Simulation summary

formula, symmetry, system, functional, remark, result
zinc-blende GaSb, F-43m, +3% uniaxial strain along [111], PET-OMAD-S (machine-learned potential), -, "energy relative to the unstrained cell 6.486 meV/atom; uniaxial stress, positive in tension 2.437 GPa"
As4P3I3, -, "sheet, +2% biaxial strain in its plane", PBE, -, "energy relative to the unstrained cell 2.926 meV/atom; mean in-plane stress, positive in tension 0.695 N/m"
Al3Co, "Pm-3m, No. 221", -1.2% strain applied along the [111] axis, EAM (force field), -, "energy relative to the unstrained cell 0.863 meV/atom; uniaxial stress, positive in tension -1.619 GPa"
PtZrS4, -, "nanosheet, +2% in-plane uniaxial strain perpendicular to the shortest lattice vector, other dimensions fixed", PBEsol, -, "energy relative to the unstrained cell 2.036 meV/atom; uniaxial stress, positive in tension 0.983 N/m"
ordered Cd0.5Hg0.5Se0.5Te0.5, "Pmm2, No. 25", -3% (001) biaxial strain, PBEsol+SOC, -, "energy relative to the unstrained cell 7.863 meV/atom; mean in-plane stress, positive in tension -1.325 GPa"
In5Cu3, "Pm, No. 6", -1.5% (001) biaxial strain, PET-OMat-S (machine-learned potential), -, "energy relative to the unstrained cell 1.704 meV/atom; mean in-plane stress, positive in tension -0.888 GPa"
Sr2TiNbO6, P4/mmm, +3% shear strain between [110] and [001], MACE-MPA-0 (machine-learned potential), -, energy relative to the unstrained cell 2.790 meV/atom; shear stress 2.304 GPa
CdCaLi4Ge2, "R-3m, No. 166", +1% (0001) biaxial strain, SevenNet-0 (machine-learned potential), -, "energy relative to the unstrained cell 0.810 meV/atom; mean in-plane stress, positive in tension 0.722 GPa"
In2Te3, "Imm2, No. 44", +2% strain applied along the [001] axis, PBE, -, "energy relative to the unstrained cell 0.792 meV/atom; uniaxial stress, positive in tension 0.334 GPa"
MnP-type NiSi, Pnma, +0.5% uniaxial strain along [010], GFN1-xTB (tight binding), doubtful: it relaxed to a cell whose proportions differ from the given one's by over 8%, "energy relative to the unstrained cell 0.099 meV/atom; uniaxial stress, positive in tension 0.198 GPa"
bismuthinite (Bi2S3), "Pnma, No. 62", "biaxially strained by +2.4% in the (001) plane, cell otherwise fixed", PET-OMat-S+D3(BJ) (machine-learned potential), -, "energy relative to the unstrained cell 8.422 meV/atom; mean in-plane stress, positive in tension 2.048 GPa"
4H-SiC, -, -1.6% strain applied along the [0001] axis, PBE, -, "energy relative to the unstrained cell 4.781 meV/atom; uniaxial stress, positive in tension -8.565 GPa"
NiCoRuSi6, "P3m1, No. 156", "[0001], [1-100] shear strain component = +6.75%", MACE-MPA-0 (machine-learned potential), -, energy relative to the unstrained cell 8.646 meV/atom; shear stress 3.087 GPa
ordered Si1.5Ge0.5C, "Cm, No. 8", -0.75% (001) biaxial strain, PET-MAD-S 1.6 (machine-learned potential), -, "energy relative to the unstrained cell 1.136 meV/atom; mean in-plane stress, positive in tension -1.921 GPa"
Hf5ZrN6, P-6m2, -3% biaxial strain in the (0001) plane, r²SCAN, doubtful, energy relative to the unstrained cell 46.24 meV/atom
Zn4InGaO7, P63/mmc, "+2.4% biaxial strain in the (0001) plane, other dimensions held", MACE-MPA-0 (machine-learned potential), -, "energy relative to the unstrained cell 12.97 meV/atom; mean in-plane stress, positive in tension 6.650 GPa"